Computed values

- WAl5 [P6322]: BLYP average volume per atom 16.0 Å³/atom
- BHfZr [P2/m], SL with (m, n) = (1, 1): TM (remark: doubtful: it includes the strain energy of another functional's geometry) ΔEf -0.54 eV per atom
- BiLuO2Y [Cmme], SL with (m, n) = (2, 2): DFT (PBEsol) (remark: doubtful) R(589 nm) 11.65 %, index of refraction at 589 nm 2.006, optical constant k at λ = 589 nm 0.212
- Hg2BiSbAs2 [Pm], 1 + 1 superlattice: PET-OMAD-S (machine-learned potential) ΔEf 0.07 eV per atom
- TiVB2 [C2/m], 4 + 4 superlattice: PET-OMAD-S (machine-learned potential) average volume per atom 9.6 Å³/atom
- GaNi3Te2, 2D sheet, bilayer, 180° twist, Te on top of Ni: HISS (remark: doubtful) work function Φ 4.69 eV
- Sc2InAlN4 [Pm]: HSE06 hybrid DFT theoretical band gap Eg 2.90 eV
- CdHgOTe [I212121], SL with (m, n) = (1, 1): TPSS (remark: doubtful: it includes the strain energy of another functional's geometry) ΔEf -0.36 eV per atom
- CuO3Sr2 [Immm]: HSE06 hybrid DFT density of states N(E) averaged over approximately EF ± 0.4 eV 0.089 states/eV per atom
- YInN [P3m1], 2 + 2 superlattice: PET-OMat-S (machine-learned potential) incompressibility 84 GPa
- Cr2Se2Te2Ti [Cm], SL with (m, n) = (1, 1): PET-OMat-S (machine-learned potential) incompressibility 48 GPa
- AgCuMgSnTe4 [P2], SL with (m, n) = (2, 2): r2SCAN meta-GGA mass density 5.405 g/cm^3, average nearest-neighbour interatomic distance 2.685 angstrom, a-axis lattice constant 6.313 angstrom, b 12.68 angstrom, c lattice constant 6.334 angstrom, conventional unit-cell parameter β 90.05 deg
- SSeZr [R3m], SL with (m, n) = (4, 4): DFT-LDA average volume per atom 22.7 Å³/atom
- BaGaLi2 [R-3m]: SevenNet-l3i5 (machine-learned potential) average volume per atom 27.2 Å³/atom
- Sr3MgSe4 [P4/mmm]: DFT (PBEsol) ΔEf -1.79 eV per atom
- AlMnV2 [P42/mmc]: SCAN density of states N(E) averaged over approximately EF ± 0.4 eV 0.758 states/eV per atom
- AgCoCu4 [C2/m], SL with (m, n) = (2, 2): DFT (PBEsol) ΔEf 0.18 eV per atom
- AsS2SbSc4 [R-3m], SL with (m, n) = (1, 1): HSE06 hybrid DFT average volume per atom 20.0 Å³/atom
- Cd3Mg3S2Te4 [Cm]: r2SCAN meta-GGA direction-averaged hole mass mh (harmonic mean) 0.374 m_0
- KHSO3 [P-1]: DFT-LDA (remark: doubtful) direction-averaged hole mass mh (harmonic mean) 5.629 m_0
- Se4SnTi [C2/m]: r²SCAN+D3(BJ) a-axis lattice constant 13.67 angstrom, b 3.677 angstrom, c lattice constant 6.550 angstrom, mass density 5.506 g/cm^3, average nearest-neighbour interatomic distance 2.600 angstrom, conventional unit-cell parameter β 117.9 deg
- IrNiSi3V [R3m]: MACE-MPA-0 (machine-learned potential) average volume per atom 14.7 Å³/atom
- Mo3Nb2Ta [Cmmm]: DFT (PBEsol) ΔEf -0.15 eV per atom
- AlSiP [P3m1]: HSE06 hybrid DFT a-axis lattice constant 3.856 angstrom, c lattice constant 9.517 angstrom, mass density 2.331 g/cm^3, average nearest-neighbour interatomic distance 2.332 angstrom, mean separation ⟨d⟩ between phosphorus and its 4 closest neighbors 2.358 angstrom
- AlBi2In2P [I-4m2]: r2SCAN meta-GGA average volume per atom 31.7 Å³/atom
- Ta5VPd2 [P-4m2]: PET-OMat-S (machine-learned potential) average volume per atom 16.9 Å³/atom
- HfZrTiN [Cm], 2 + 2 superlattice: vdW-DF-C09 density of states N(E) averaged over approximately EF ± 0.4 eV 0.740 states/eV per atom
- GeIr2NbSiTi [P-6m2], SL with (m, n) = (2, 2): DFT (PBEsol) (remark: doubtful: the cell's symmetry or starting geometry may have kept it from a lower structure) density of states N(E) averaged over approximately EF ± 0.4 eV 0.521 states/eV per atom
- FeMnNi2 [Pmma], SL with (m, n) = (2, 2): PET-OMat-S (machine-learned potential) (remark: not the ground state; doubtful: it relaxed to a cell whose proportions differ from the given one's by over 8%) incompressibility 124 GPa
- α-FeSi2: WC density of states N(E) averaged over approximately EF ± 0.4 eV 0.410 states/eV per atom
- AlSbSi [P3m1]: DFT (PBEsol) average volume per atom 26.0 Å³/atom
- Ru3AsP [P3m1], 1 + 1 superlattice: LAK density of states N(E) averaged over approximately EF ± 0.4 eV 0.563 states/eV per atom